Computed values

r²SCAN predicts that the (100) surface plane of ZnCuPt₂ (space group I4/mmm) (4.0 Å film) has a nearest-neighbor distance averaged over all atoms of 2.614 Å, a film thickness t from the outermost nuclear positions of 2.158 Å and a shortest interatomic distance of 2.610 Å.
LDA predicts that Al₆CuRu₃ (space group Amm2) has a near-Fermi-level density of states (DOS, window half-width ≈ 0.2 eV) of 0.349 states/eV per atom.
optB88-vdW gives a Cd_Ga center (site 4 of 6) in Ga₂PSb (space group P1) (1 in 12) (remark: doubtful: it includes the strain energy of another functional's geometry) a ΔE_sub of 0.89 eV.
SOGGA gives a neutral Ge_Ir center (site 3 of 3) in Ir₄Sr₂GeSb₃ (space group P4̄m2) (30-atom cell) a near-Fermi-level density of states (DOS, window half-width ≈ 0.4 eV) of 0.550 states/eV per atom.
HSE12 predicts that Au7CdInGa2 (space group C2) has a calculated band gap of 0.00 eV.
LDA predicts that a neutral V_O center (site 2 of 5) in Mg₂AsPO₇ (space group Cm) (55-atom cell) has a calculated largest gap near EF of 3.862 eV and a calculated HOMO-LUMO energy gap ΔEHL of 3.862 eV.
vdW-DF2 gives a neutral V_In center in In₂RhMg₆ (space group P31m) (54-atom cell, from the pure elements) (remark: doubtful: it includes the strain energy of another functional's geometry) a formation energy of 0.44 eV.
PBEsol gives the (100) surface plane of Pd₂ErSi₂ (space group I4/mmm) (4.1 Å film) a near-Fermi-level density of states (DOS, window half-width ≈ 0.2 eV) of 1.928 states/eV per atom, a spin polarization P close to the Fermi level of -61.48 % and a maximum local spin moment of 2.444 μ_B.
optPBE-vdW gives Ni3InSnSe2 (space group R-3m) a near-Fermi-level density of states (DOS, window half-width ≈ 0.4 eV) of 0.589 states/eV per atom.
r²SCAN predicts that the (001) surface plane of Al₁₂Co (space group Im3̄) (3.7 Å film) has a nearest-neighbor distance averaged over all atoms of 2.610 Å, a film thickness t from the outermost nuclear positions of 2.787 Å and a shortest interatomic distance of 2.541 Å.
r2SCAN+SOC gives CuY₂As₂ (space group P6₃/mmc) a near-Fermi-level density of states (DOS, window half-width ≈ 0.4 eV) of 0.302 states/eV per atom.
HSE06 gives a Pb_In center (site 2 of 2) in In₂Sc₃YN₆ (space group Pm) (1 in 4) a calculated largest gap near EF of 1.521 eV and a calculated HOMO-LUMO energy gap ΔEHL of 0.000 eV.
r²SCAN predicts that a neutral V_Pd center in SnPd₂Ca (space group P6₃/mmc) (32-atom cell, from the pure elements) has a formation energy of 1.07 eV.
HLE16 predicts that the (010) surface plane of Mg₂RaS₃ (space group Immm) (13.0 Å film) has an electron affinity of 2.41 eV.
HLE17 predicts that the (112̄0) surface plane of PbMg₂S₃ (space group P3̄m1) (9.5 Å film) has an ionization energy of 5.66 eV.
r²SCAN predicts that the (110) surface plane of Pd₅ZrSc₄ (space group P4/mmm) (9.1 Å film) has a workfunction of 3.61 eV.